DFT results

According to HSE06, LiBe2GaTe4 (space group I-42m, no. 121) has a calculated bandgap energy of 2.09 eV. At the HSE06 level, KNaTa2Si4O14 (space group Pc, no. 7) shows a calculated bandgap energy of 5.65 eV. According to r2SCAN+U, CmVO4 (space group I4_1/amd, no. 141) has a calculated bandgap energy of 2.72 eV. At the HSE06 level, SrCuBS4 (space group P4_2/mnm, no. 136) shows a calculated bandgap energy of 1.15 eV. At the LDA level, ScHf3N4 (space group P4/nmm) shows a calculated bandgap energy of 0.00 eV. At the HSE06 level, EuTa2WS6 (space group P-6, no. 174) shows a calculated bandgap energy of 1.54 eV. According to HSE06, LiAg2VS4 (space group Pmn2_1, no. 31) has a calculated bandgap energy of 1.58 eV. At the HSE06 level, Ba2ZnSe3 (space group Pnma) shows a calculated bandgap energy of 2.61 eV.